Within r2SCAN+rVV10, CsMgRhCl6 (cesium magnesium rhodium chloride) (space group #149) is found to have a m_e* of 10.00 m_e. Rb3LaBi2S6 (rubidium lanthanum bismuth sulfide) (space group #12) was studied in r2SCAN+rVV10, where its m_e* equals 0.87 m_e. Within r2SCAN+U, RbFeMo2O8 (rubidium iron molybdenum oxide) (space group #147) is found to have a m_e* of 3.80 m_e. layered antiperovskite Li7O2Br3 (space group #139) was studied in r²SCAN, where its m_e* equals 0.48 m_e. Within r2SCAN+rVV10, Ba5As3H (space group #193) is found to have a m_e* of 0.60 m_e. NaZn2BO4 (space group #121) was studied in r²SCAN, where its m_e* equals 0.37 m_e. NaBaCuO2 (sodium barium copper oxide) (space group #13) was studied in r²SCAN, where its m_e* equals 0.58 m_e. Na3YBi2Se6 (sodium yttrium bismuth selenide) (space group #12) was studied in r2SCAN+rVV10, where its m_e* equals 0.49 m_e. NH4SmHP3O10 (space group #2) was studied in r2SCAN+rVV10, where its m_e* equals 0.54 m_e. Within r²SCAN, Sc2TiSe4 (scandium titanium selenide) (space group #12) is found to have a m_e* of 1.30 m_e. SrMgCr(PO4)2 (space group #2) was studied in r2SCAN+U, where its m_e* equals 21.00 m_e. C15H8BrNS2 (space group #2) was studied in r2SCAN+rVV10, where its m_e* equals 4.90 m_e.